DFT results

At the r2SCAN+rVV10 level, Ba<sub>2</sub>Mg(BO<sub>3</sub>)<sub>2</sub> (space group R-3m, rhombohedral) shows a magnetic moment of 0.00 μB per atom.
According to r2SCAN, Li<sub>2</sub>TeCl<sub>6</sub> (space group P-31m, trigonal) has a magnetic moment of 0.00 μB per atom.
At the HSE06 level, BaSr<sub>2</sub>CdSi<sub>2</sub>O<sub>8</sub> (space group P-3, trigonal) shows a magnetic moment of 0.00 μB per atom.
At the PBE level, K<sub>2</sub>(NH<sub>3</sub>)H<sub>2</sub> (space group Cm, monoclinic) shows a magnetic moment of 0.00 μB per atom.
At the r2SCAN level, Cs<sub>2</sub>ClF (space group P4/mmm, tetragonal) shows a magnetic moment of 0.00 μB per atom.
At the r2SCANh level, BaAl<sub>2</sub>Te<sub>4</sub> (barium aluminum telluride) (space group P4/nbm, tetragonal) shows a magnetic moment of 0.00 μB per atom.
According to r2SCAN, BeO (beryllium oxide) (space group Pbam, orthorhombic) has a magnetic moment of 0.00 μB per atom.
According to r2SCAN+rVV10, Ag<sub>2</sub>HgBr<sub>4</sub> (silver mercury bromide) (space group Cmmm, orthorhombic) has a magnetic moment of 0.00 μB per atom.
According to r2SCAN+rVV10, YCr<sub>2</sub>Si<sub>2</sub> (yttrium chromium silicide) (space group I4/mmm, tetragonal) has a magnetic moment of 0.00 μB per atom.
According to PBE0, RbCuF<sub>4</sub> (rubidium copper fluoride) (space group P4<sub>2</sub>/m, tetragonal) has a magnetic moment of 0.00 μB per atom.
According to r2SCAN, UTaN2 (space group P-6m2) has a magnetic moment of 0.69 μB per atom.
According to r2SCAN+rVV10, Cs<sub>2</sub>PtAt<sub>6</sub> (space group Fm-3m, cubic) has a magnetic moment of 0.00 μB per atom.
At the r2SCAN level, TaV3B8 (space group P6/mmm) shows a magnetic moment of 0.00 μB per atom.
At the r2SCAN level, Li<sub>2</sub>ZnO<sub>2</sub> (lithium zinc oxide) (space group P2<sub>1</sub>/c, monoclinic) shows a magnetic moment of 0.00 μB per atom.
According to r2SCAN, Gd<sub>2</sub>CdGe<sub>2</sub> (gadolinium cadmium germanide) (space group P4/mbm, tetragonal) has a magnetic moment of 0.00 μB per atom.
According to r2SCAN, TlGdSe<sub>2</sub> (thallium gadolinium selenide) (space group R-3m, rhombohedral) has a magnetic moment of 0.00 μB per atom.
At the r2SCAN level, intermetallic TiPdSn (space group P-62m, hexagonal) shows a magnetic moment of 0.00 μB per atom.
At the PBE level, Ag<sub>2</sub>Se (silver selenide) (space group Pn-3m, cubic) shows a magnetic moment of 0.00 μB per atom.
At the r2SCAN level, CsAuI<sub>2</sub> (cesium gold iodide) (space group I4<sub>1</sub>/amd, tetragonal) shows a magnetic moment of 0.00 μB per atom.
At the r2SCAN+U level, ScVF<sub>6</sub> (scandium vanadium fluoride) (space group Imma, orthorhombic) (remark: the magnetic order is undecided) shows a magnetic moment of 0.25 μB per atom.
At the r2SCAN level, V2ZnC (space group P63/mmc) shows a magnetic moment of 0.00 μB per atom.
At the r2SCAN level, ScMnNiSb<sub>2</sub> (scandium manganese nickel antimonide) (space group I2<sub>1</sub>2<sub>1</sub>2<sub>1</sub>, orthorhombic) shows a magnetic moment of 0.83 μB per atom.
At the r2SCAN+rVV10 level, Ti(PO<sub>4</sub>)Cl (space group P4/nmm, tetragonal) shows a magnetic moment of 0.00 μB per atom.
According to HSEsol, NaBiTe<sub>2</sub> (sodium bismuth telluride) (space group I4/mcm, tetragonal) has a magnetic moment of 0.00 μB per atom.
According to r2SCAN, intermetallic Mg<sub>2</sub>NiRh (space group Fm-3m, cubic) has a magnetic moment of 0.00 μB per atom.
At the r2SCAN level, Hf<sub>2</sub>TiB<sub>4</sub> (hafnium titanium boride) (space group Immm, orthorhombic) shows a magnetic moment of 0.00 μB per atom.
At the r2SCAN+rVV10 level, Mn<sub>2</sub>MoCl<sub>7</sub> (manganese molybdenum chloride) (space group C2, monoclinic) shows a magnetic moment of 0.70 μB per atom.
According to PBE, NH<sub>4</sub>ReO<sub>4</sub> (space group I4<sub>1</sub>/a, tetragonal) has a magnetic moment of 0.00 μB per atom.
At the HSE06 level, CuNiF6 (space group P-1) shows a magnetic moment of 0.12 μB per atom.
At the PBE level, FeGa<sub>2</sub>SiO<sub>6</sub> (space group P-1, triclinic) shows a magnetic moment of 0.00 μB per atom.
At the r2SCAN+rVV10 level, Hf<sub>3</sub>Nb<sub>6</sub>Se (hafnium niobium selenide) (space group Cmcm, orthorhombic) shows a magnetic moment of 0.00 μB per atom.
At the r2SCAN+rVV10 level, Li<sub>5</sub>Fe<sub>2</sub>N<sub>4</sub> (lithium iron nitride) (space group C2, monoclinic) shows a magnetic moment of 0.09 μB per atom.